At the r2SCAN ΔSCF level, a Zn atom (neighbours O at 2.00, 2.09, 2.09 and 2.17 Å; H at 1.71 Å; nearest metal In at 3.01 Å; 1.71 Å from the defect) at an O vacancy holding two H (charge 0; as two H on metals; the missing O was bonded to 2 Ga and 1 Zn; nearest metals Ga at 1.9 Å, Zn at 2.1 Å, Ga at 2.5 Å, Ga at 3.1 Å and Zn at 3.4 Å) in amorphous InGaZnO4 (remark: not checked against measurements; a learned potential made the glass) shows a core-level Zn 2p binding-energy shift (relative to its element's mean in the defect-free film) of -0.04 eV.